Computed values

Q: What does r2SCAN+rVV10 give for Ba<sub>2</sub>Pd<sub>6</sub>BiTe (space group C2/m, #12)?
A: The reflectance (450 nm) is 47 %, the reflectance (550 nm) is 50 %, the reflectance (633 nm) is 49 % and the reflectance (650 nm) is 49 %.

Task: estimate the DFT-r2SCAN result for TiRhPt (space group P63/mmc).
Answer: formation energy -0.86 eV per atom

Task: estimate the DFT-r2SCAN result for Zn<sub>2</sub>Ga<sub>6</sub>Sn (space group C2/m, #12).
Answer: states at Fermi level with spin-orbit coupling 0.34 per eV per atom

Task: estimate the r2SCAN+U result for BiCu<sub>6</sub>O<sub>8</sub> (space group Fm-3m, #225).
Answer: sizes of spin moments (with spin-orbit coupling, Cu) 0.62 μB and sizes of spin moments (with spin-orbit coupling, O) 0.15 μB

Q: What does DFT-r2SCAN give for AuBiAs<sub>2</sub> (space group C2/m, #12)?
A: The states at Fermi level with spin-orbit coupling is 0.25 per eV per atom.

Q: What does DFT-r2SCAN give for Cs<sub>3</sub>ZrOF<sub>5</sub> (space group I4mm, #107)?
A: The quadrupole coupling size (O) is 3.24 MHz and the highest NQR line (O) is 0.972 MHz.

Task: estimate the DFT-r2SCAN result for HfNi<sub>2</sub>Zn (space group Fm-3m, #225).
Answer: calculated band gap with spin-orbit coupling 0.00 eV

Q: What does DFT-r2SCAN give for Sr<sub>3</sub>CaMg (space group C2/m, #12)?
A: The elastic constant (C11) is 23.0 GPa, the elastic constant (C12) is 10.8 GPa, the elastic constant (C13) is 11.1 GPa, the elastic constant (C22) is 24.1 GPa, the elastic constant (C23) is 13.5 GPa and the elastic constant (C33) is 18.5 GPa.